First-principles data

With PBEsol+DMFT, we obtain for Ti₂As [I4/mmm, No. 139] a largest persistent d-electron local moment in the paramagnet of 0.199 Bohr magnetons, a maximum equal-time d-shell moment of 1.657 Bohr magnetons and a quasiparticle mass renormalisation of 1.248. Calculations on MnPt₅ [Cmmm, No. 65] with LDA yield a net magnetic moment μ of 0.7 μB per atom. Calculations on Ti₈Si₂C₃N₃ [P3̄m1, No. 164] with PBEsol yield a K0 of 222 GPa. With HSE06, we obtain for an aluminum-on-boron substitution in Fe₅B₂Si [I4/mcm, No. 140] (1 in 8) (remark: doubtful) a total magnetization of the cell of 52.86 Bohr magnetons. Calculations on HfZrSe₆ [P1̄, No. 2] with r2SCAN+rVV10 yield an E_form of -1.2 eV atom⁻¹. Calculations on Sn₃GeS₄Se₄ [P2/m, No. 10] with rVV10 yield a calculated width of the largest electronic gap close to EF of 0.248 eV and a calculated HOMO-LUMO gap of 0.248 eV. With HSE06, we obtain for N substituting for C in TiTa2C2 [C2/c] (1 in 12) a substitution energy E_sub of -1.1 eV. Calculations on the (110) surface of Pd8ZnIn2 [C2/m] (7.8 Å film) with r2SCAN+SOC (remark: doubtful: it includes the strain energy of another functional's geometry) yield a surface energy per unit area of 1.6 J/m^2. Calculations on a hafnium-on-titanium substitution in Pb₂TiNbO₆ [P4/mmm, No. 123] (1 in 4) with PBEsol yield a DOS within ~0.4 eV of EF of 0.293 states/eV per atom. With HSEsol, we obtain for the (112̄0) surface plane of Pb₂CdSTe₂ [P3̄m1, No. 164] (6.5 Å film) an ionization energy of 4.9 eV. Calculations on an oxygen-on-phosphorus substitution (site 1 of 2) in MgPtP [Pmc2₁, No. 26] (1 in 8) with r²SCAN yield a lattice parameter a of 3.594 Å, a cell length b of 8.435 Å, a lattice parameter c of 6.505 Å, a mean dopant–neighbour distance over the 3 closest atoms of 2.124 Å and a per-atom volume change ΔV/V0 of -3.553 %. With rVV10, we obtain for a titanium-on-hafnium substitution in HfTe₃ [P2₁/m, No. 11] (1 in 8) a substitution energy E_sub of 0.5 eV. Calculations on a nitrogen-on-oxygen substitution (site 5 of 5) in Lu₂Si₂O₇ [P2₁/m, No. 11] (1 in 28) with HSE06 yield a substitution energy E_sub of 5.5 eV. Calculations on 2H-ScCuO2 [P63/mmc] with DD-RSH-CAM yield a calculated width of the largest electronic gap close to EF of 4.693 eV and a calculated HOMO-LUMO gap of 4.693 eV. As measured, ScCuO2 (phase not stated) has an optical gap of 3.3 eV. With vdW-DF-cx, we obtain for a potassium-on-strontium substitution (next to 12 Al, 3 Ca and 1 Sr) in Sr₃CaAl₈ [R3m, No. 160] (1 in 12) (remark: doubtful: it includes the strain energy of another functional's geometry) a substitution energy E_sub of 1.5 eV. With r²SCAN, we obtain for a neutral Al vacancy (next to 12 Al) in CoCuAl4 [P3m1] (24-atom cell, from the pure elements) an energy of formation of 0.8 eV. With OFR2, we obtain for a neutral selenium-on-tantalum antisite (next to 6 Se) in TaWSe₃Te [P3m1, No. 156] (36-atom cell) (remark: doubtful: the cells may differ in a second way, such as a distortion that only some of them made, so their differences needn't come from the stated change) a DOS within ~0.4 eV of EF of 0.245 states/eV per atom. Calculations on the (1 1 0) surface plane of HfTi₃Cu₂ [P4mm, No. 99] (6.3 Å film) with r²SCAN yield an electron work function of 4.0 eV. With SOGGA, we obtain for La5TlS4 [I4/m] an average volume per atom of 26 Å³ per atom. Calculations on the (1 1 0) surface plane of ZrTiPdIn [P4mm, No. 99] (8.5 Å film) with rev-vdW-DF2 (remark: doubtful: it includes the strain energy of another functional's geometry) yield a surface energy per unit area of 1.6 J/m^2. With PBEsol, we obtain for LiLuNiGe [F4̄3m, No. 216] a single-crystal elastic constant C44 of 69.44 GPa, an isotropic Poisson ratio (VRH) of 0.258, a speed of sound (longitudinal, polycrystalline) of 4.553 km/s, a polycrystalline shear wave velocity of 2.600 km/s and a θD from the mean sound velocity of 353.2 K. With PBEsol, we obtain for a (110) film of MgScGa (about 9 Å thick, with Lu for the outermost Sc) an ionization energy of 3.5 eV. With HSE06, we obtain for Zr₂NbAu [P4/mmm, No. 123] a calculated energy gap of 0.0 eV. Calculations on a cobalt-on-ruthenium substitution in Ca₂RuNiGe₂ [P4̄m2, No. 115] (1 in 4) with MACE-MPA-0 (machine-learned potential) yield a substitution energy E_sub of 0.2 eV.